Calculated properties

formula, case, theory, remark, result
the reaction O2* → 2 O* on Ru(0001) precovered with 1.3 hfac per nm², "1.59 nm² cell, hfac: hexafluoroacetylacetonate", RPBE//rev-vdW-DF2, not checked against measurements; an adsorbed state may be short-lived; it may split as it lands, ΔEr (each adsorbed species calculated separately) -3.88 eV
tetragonal (P42/nmc) HfO2 with S on 3.12% of the anion sites, "stress-free, Hf32O62S2 cell", HSE06 on r2SCAN+rVV10 geometries, "not checked against measurements; the tetragonal cell is distorted, and is tetragonal only on average", "highest occupied level relative to that of the polar Pca2_1 phase, aligned at the anions -0.72 eV; lowest unoccupied level relative to that of the polar Pca21 phase, aligned at the anions -0.02 eV"